{"compound": "K2CdCl4", "space_group": "C2/m", "system": "(100) surface, 5.7 Å film", "method": "HISS", "valence band maximum below the vacuum level [eV]": 7.3}
{"compound": "monoclinic KVS2O8", "space_group": "C2/m", "system": "Vac_O^0 (site 3 of 3), 36-atom supercell", "method": "r2SCAN", "total magnetic moment per cell [μB]": 6, "largest atomic spin magnetic moment [μB]": 1.645}
{"compound": "monoclinic Ca2BiSb2", "space_group": "C2/m", "method": "HSE06", "electronic density of states near the Fermi level (within about 0.4 eV) [states/eV per atom]": 0.331}
{"compound": "tetragonal Co3Pt4Ni", "space_group": "I4/mmm", "system": "Ni_Co^0 (next to 4 Ni and 8 Pt), 32-atom host supercell, chemical potentials taken from the elemental phases", "method": "MACE-MPA-0 (machine-learned potential)", "energy of formation [eV]": 0.0}
{"compound": "trigonal Y3AuZn2", "space_group": "P-3m1", "method": "HSE06", "calculated bandgap energy [eV]": 0.0}
{"compound": "tetragonal TaCu2Al", "space_group": "P4mm", "system": "V_Al^0, 32-atom supercell", "method": "HSE06", "electronic density of states near the Fermi level (within about 0.4 eV) [states/eV per atom]": 0.357}
{"compound": "hexagonal Y2Co3Ge", "space_group": "P63/mmc", "method": "PET-OMat-S (machine-learned potential)", "G_VRH [GPa]": 46.91, "Young's modulus E in the Hill approximation [GPa]": 123.9, "stiffness matrix element C11 [GPa]": 189.1, "stiffness matrix element C12 [GPa]": 73.80, "stiffness matrix element C13 [GPa]": 79.90, "stiffness matrix element C33 [GPa]": 188.5}
{"compound": "tetragonal BeHgS2", "space_group": "I-42d", "system": "(110)-oriented surface, slab thickness = 7.7 Å", "method": "PBEsol", "surface energy [J m-2]": 0.4}
{"compound": "rhombohedral Y8CP3S4", "space_group": "R-3m", "system": "V_Y^0 (next to 3 P and 3 S), 32-atom host supercell, chemical potentials taken from the elemental phases", "method": "r2SCAN", "energy of formation [eV]": 3.4}
{"compound": "tetragonal LiTlSe2", "space_group": "I-42d", "system": "(110)-oriented surface, slab thickness = 8.4 Å", "method": "PET-OMAD-S (machine-learned potential)", "surface energy [J m-2]": 0.4}
{"compound": "trigonal Au3Bi5Sb", "space_group": "P31m", "system": "V_Bi^0 (12-fold site), 27-atom supercell", "method": "HISS", "electronic density of states near the Fermi level (within about 0.4 eV) [states/eV per atom]": 0.401}
{"compound": "Ca4Fe4P4C3N", "space_group": "I4mm", "method": "PET-OMat-S (machine-learned potential)", "incompressibility [GPa]": 111}
{"compound": "hexagonal ordered Ta0.5Nb0.5Co2", "space_group": "P-6m2", "system": "V_Nb^0, 36-atom host supercell, chemical potentials taken from the elemental phases", "method": "r2SCAN", "energy of formation [eV]": 2.3}
{"compound": "TiCuAl", "space_group": "P-6m2", "system": "(11-20) surface, 10.5 Å film", "method": "r2SCAN+rVV10", "workfunction [eV]": 4.5}
{"compound": "Ti4Nb4Si5Ge3", "space_group": "Pm", "system": "Sb substituting for Si (site 3 of 5), 1 in 10", "method": "r2SCAN", "electronic density of states near the Fermi level (within about 0.4 eV) [states/eV per atom]": 0.504}
{"compound": "KCNS", "system": "(010)-oriented slab, approximately 13 Å thick, with O on the outermost S sites", "method": "MS2", "calculated minimum direct band gap [eV]": 4.777}
{"compound": "orthorhombic In3As2Sb", "space_group": "Cmc21", "system": "(110)-oriented surface, slab thickness = 8.6 Å", "method": "LDA", "calculated bandgap energy [eV]": 1.0}
{"compound": "Zr2SiGeO8", "space_group": "I-4m2", "method": "HSE06", "incompressibility [GPa]": 221}
{"compound": "trigonal Zn3S2Se", "space_group": "P3m1", "system": "As_Se, 1 of 4 replaced", "method": "LDA", "remark": "doubtful: the moment doesn't fit the electron count, so bands are partly filled on this k-mesh", "total magnetic moment per cell [μB]": 0.556, "largest atomic spin magnetic moment [μB]": 0.227}
{"compound": "L1₁-ordered PtCu", "system": "Ga_Cu, 1 of 16 replaced", "method": "PBEsol", "energy of substitution [eV]": -1.0}
{"compound": "Rh2In5", "space_group": "C2/m", "method": "PET-OMat-S (machine-learned potential)", "incompressibility [GPa]": 84}
{"compound": "monoclinic Ca2AlGeP", "space_group": "P21/m", "system": "V_Ge^0, 30-atom host supercell, chemical potentials taken from the elemental phases", "method": "r2SCAN+D3(BJ)-ATM", "energy of formation [eV]": 2.7}
{"compound": "orthorhombic RbTl2F7", "space_group": "Cmmm", "system": "(100)-oriented surface, slab thickness = 13.8 Å", "method": "PBEsol", "surface energy [J m-2]": 0.3}
{"compound": "monoclinic PtPd2Au", "space_group": "C2/m", "system": "(11-20)-oriented surface, slab thickness = 8.3 Å", "method": "HSE06", "electronic density of states near the Fermi level (within about 0.2 eV) [states/eV per atom]": 0.760}